Calculated properties

interstitial O near the β-Ga2O3(-201)/a-Al2O3 interface, 4.2 Å into the β-Ga2O3 from interface 1, bonded to 2 O at charge +2, bonded to 3 Ga at charge -2
functional: TASK
remark: one site in one model; its depth differs with its charge; the same calculation in HSE06 missed its lab check
E(+1/0) − E_V(β-Ga2O3): 0.76 eV

near-interface O vacancy in a-SiO2/β-Ga2O3(010), 3.7 Å into β-Ga2O3 from interface 1, site bonded to 3 Ga
functional: HISS
remark: one site in one model; a metastable level in HSE06; the same calculation in HSE06 missed its lab check
E(+2/+1) − E_V(β-Ga2O3): 4.13 eV
E(+1/0) − E_V(β-Ga2O3): 3.58 eV